crystal; symmetry; case; method; result
Y2Zn2Sn; Cmmm; -; r²SCAN; "free-carrier plasma energy without interband screening 4.23 eV; minimum unscreened plasma energy over polarizations 3.25 eV; lowest bulk plasmon energy 13.64 eV; plasmonic quality factor −ε1/ε2 at 633 nm 0.02; absorptance averaged over the solar spectrum in the opaque limit 45 %; VLT (10 nm film) 28 %"
Cs₂AgAlAs₂; Ibam; -; r²SCAN+rVV10; "mean atoms-in-molecules (AIM) charge on Cs 0.68 e; mean atoms-in-molecules (AIM) charge on Ag 0.06 e; mean atoms-in-molecules (AIM) charge on Al 1.98 e; mean atoms-in-molecules (AIM) charge on As -1.70 e"
K₃MgNp₂O₉; P-3m1; -; r²SCAN; "nearest-neighbour Np–O distance 1.97 Å; nearest-neighbour Mg–O distance 2.14 Å; nearest-neighbour K–O distance 2.88 Å"
Gd2CuGa3; P3m1; 155Gd Mössbauer spectrum; r²SCAN; mean isomer shift δ with respect to a source in SmPd₃ 0.45 mm/s